Calculated properties

## Ba$_{3}$Lu$_{4}$O$_{9}$ (space group R3)
the Bethe-Salpeter equation (on r2SCAN's bands, from G0W0's gap) results
computed photon energy of the first bright exciton (counted from G0W0's gap): 5.13 eV

## promethium(III) oxide (Pm$_{2}$O$_{3}$) (space group Ia-3)
the Bethe-Salpeter equation (on r2SCAN's bands, from G0W0's gap) results
remark: 4f levels left out
computed photon energy of the first bright exciton (counted from G0W0's gap): 5.23 eV

## GeO$_{6}$TeZn (space group P312)
the Bethe-Salpeter equation (on r2SCAN's bands, from G0W0's gap) results
computed photon energy of the first bright exciton (counted from G0W0's gap): 4.49 eV

## zinc tungstate (ZnWO$_{4}$) (space group P2/c)
the Bethe-Salpeter equation (on r2SCAN's bands, from G0W0's gap) results
computed photon energy of the first bright exciton (counted from G0W0's gap): 4.03 eV

## quicklime (CaO) (space group Pm-3m)
the Bethe-Salpeter equation (on r2SCAN's bands, from G0W0's gap) results
computed photon energy of the first bright exciton (counted from G0W0's gap): 5.37 eV

## A-type praseodymium sesquioxide
the Bethe-Salpeter equation (on r2SCAN's bands, from G0W0's gap) results
remark: 4f levels left out
computed photon energy of the first bright exciton (counted from G0W0's gap): 5.64 eV

## C3H8ON2F (space group P1)
the Bethe-Salpeter equation (on r2SCAN's bands, from G0W0's gap) results
computed photon energy of the first bright exciton (counted from G0W0's gap): 7.29 eV

## Ca2Si5N8 (space group Cc)
the Bethe-Salpeter equation (on r2SCAN's bands, from G0W0's gap) results
computed photon energy of the first bright exciton (counted from G0W0's gap): 5.55 eV

## Mg$_{2}$N$_{3}$V (space group Cmc2$_{1}$), gap: G0W0
the Bethe-Salpeter equation (on r2SCAN's bands, from G0W0's gap) results
computed photon energy of the first bright exciton (counted from G0W0's gap): 3.07 eV